Simulation summary

HSE03+SOC predicts that orthorhombic La2PdPtAu2Al4 (space group Amm2) (remark: doubtful) has a density of states within about 0.2 eV of the Fermi energy of 0.496 states/eV per atom.

LDA gives cubic Pd7Pb (space group Fm-3m) (P = 4 GPa) a density of states within about 0.2 eV of the Fermi energy of 1.280 states/eV per atom.